When the (110) surface of cubic CdPo (space group F4̄3m) (7.1 Å thick film) is calculated with r2SCAN+D3(BJ), the ionization energy is 5.07 eV.

We ran mBEEF on lanthanum at the strontium position (La_Sr) in rhombohedral Sr₃MoO₆ (space group R3̄) (1 in every 12 substituted) and found that its net spin magnetization integrated over the cell is 1 μ_B and its largest on-site spin moment is 0.793 μ_B.

When Zr substituting for Ta (site 3 of 4) in Ta2WAlC2 (space group P3m1) (1 in 16) is calculated with DFT-HSE06 (remark: doubtful: the cells may differ in a second way, such as a distortion that only some of them made, so their differences needn't come from the stated change), the density of states within about 0.4 eV of the Fermi energy is 0.251 states/eV per atom.

We ran AM05 on orthorhombic LuAu₃ (space group Pmmn) (remark: doubtful: it includes the strain energy of another functional's geometry) and found that its ΔH_f is -0.68 eV atom⁻¹.

We ran DFT-HSE06 on a neutral tungsten-site vacancy (V_W) (site 1 of 2) in hexagonal Ti₂W₃N₅ (space group P6̄m2) (40-site supercell, all Δμ = 0 relative to the elemental phases) (remark: doubtful: it includes the strain energy of another functional's geometry) and found that its defect formation energy is 3.42 eV.

We ran DFT-HSE06 on the (100) surface of orthorhombic CsRb₄I₅ (space group Immm) (7.8 Å thick film) and found that its average nearest-neighbor distance is 3.669 angstrom, its distance between the top and bottom atomic planes of the slab is 5.369 angstrom and its minimum interatomic distance is 3.603 angstrom.

We ran DFT-PBEsol on the (112̄0) surface of rhombohedral Mo₂AlC (space group R3m) (4.5 Å thick film) and found that its density of states within about 0.2 eV of the Fermi energy is 0.784 states/eV per atom.

When Sr6TiO8 (space group Fm-3m) is calculated with DFT-PBEsol, the atomic volume is 16.6 Å^3/atom.

When Zr2MoAu (space group P4/mmm) is calculated with WC (remark: doubtful: it includes the strain energy of another functional's geometry), the ΔH_f is -0.36 eV atom⁻¹.

When a sheet of 1T-TiS2 (space group P-3m1) (1 layer) is calculated with r2SCAN+D3(BJ), the energy of cleavage is 0.42 J m-2.

We ran DFT-HSE06 on germanium at the hafnium position (Ge_Hf) (site 1 of 2) in monoclinic Hf₃ZrO₈ (space group C2/m) (1 in every 12 substituted) and found that its calculated widest DOS gap near the Fermi level E_F is 4.835 eV and its calculated energy gap between occupied and unoccupied states is 4.835 eV.

When tetragonal RbK₂H₂F (space group I4/mmm) is calculated with DFT-r2SCAN, the atomic volume is 22.3 Å^3/atom.

We ran SCAN+rVV10 on triclinic ScSe₂ (space group P1̄) and found that its calculated minimum direct energy gap is 1.844 eV.

We ran LAK on the (001) surface of TlCl (space group Fm-3m) (12.7 Å film) and found that its electron affinity χ is 2.43 eV.

When NbSi2C3 (space group Cm) is calculated with DFT-r2SCAN, the cell parameter a is 5.515 angstrom, the b is 9.758 angstrom and the lattice constant c is 3.128 angstrom.

We ran DFT-r2SCAN on the (010) surface of monoclinic TiAl₅ (space group C2/m) (8.5 Å thick film) and found that its density of states within about 0.2 eV of the Fermi energy is 0.468 states/eV per atom.

When chalcopyrite AgInS2 (space group I-42d) is calculated with DFT-HSE06, the calculated widest DOS gap near the Fermi level E_F is 1.502 eV and the calculated energy gap between occupied and unoccupied states is 1.502 eV. As measured, it has a band gap of 1.9 eV (chalcopyrite).

When a neutral antimony-site vacancy (V_Sb) in rhombohedral Rb₅AgSb₂ (space group R3̄m) (32-site supercell, all Δμ = 0 relative to the elemental phases) is calculated with DFT-HSE06 (remark: doubtful: it includes the strain energy of another functional's geometry), the defect formation energy is 3.08 eV.

We ran DFT-HSE06 on a neutral nickel-site vacancy (V_Ni) in cubic HfNi₄Au (space group F4̄3m) (24-site supercell, all Δμ = 0 relative to the elemental phases) (remark: doubtful: it includes the strain energy of another functional's geometry) and found that its defect formation energy is 1.42 eV.

We ran DFT-r2SCAN on bismuth at the germanium position (Bi_Ge) (site 1 of 2) in orthorhombic GeS₂ (space group Fdd2) (1 in every 12 substituted) and found that its cell parameter a is 11.74 angstrom, its b is 23.14 angstrom, its lattice constant c is 7.164 angstrom, its average of the 4 shortest interatomic distances from the doping site is 2.624 angstrom and its atomic volume change ΔΩ/Ω_0 is -3.360 %.

We ran DFT-PBEsol on the (11-20) surface of In3AlAs4 (space group P3m1) (4.2 Å film) and found that its surface formation energy is 0.46 J m-2.

We ran DFT-PBEsol on monoclinic ZrTaW₂C₄ (space group P2₁/m) (remark: without LO-TO splitting) and found that its ω_max(Γ) is 728 cm^-1.

When monoclinic Pd₂SiGeSe₆ (space group Cm) is calculated with r2SCAN+rVV10, the ρ is 5.395 g/cm3, the average nearest-neighbor distance is 2.356 angstrom, the cell parameter a is 14.69 angstrom, the b is 3.610 angstrom, the lattice constant c is 9.491 angstrom and the conventional-cell β is 105.6 deg.

When the (010) surface of monoclinic PbSn₅Se₆ (space group C2/m) (19.0 Å thick film) is calculated with r2SCAN+rVV10, the E_vac − E_F is 4.36 eV.